r2SCAN predicts that Hg₂In₃Li₃S₇Se [No. 1] has a transverse speed of sound in a polycrystal of 1.881 km/s and an elastic Debye temperature of 217.7 K.
EAM (force field) gives Co4NiCu2 [C2/m] a transverse speed of sound in a polycrystal of 2.718 km/s and an elastic Debye temperature of 404.0 K.